Simulation summary

Li2SeBr6 (space group P-31m) was studied in r2SCAN+rVV10, where its mean electron mass equals 1.00 electron masses.